First-principles data

Calculations on a Ga atom (bonded to 3 C) of gaseous triethylgallium (GaEt3) (isolated molecule) with r2SCAN on r2SCAN+rVV10 geometries yield a ground-state q_Bader(Ga) of 1.21 e and a Bader atomic charge q(Ga) in the core-hole final state, hole charge counted of 1.46 e.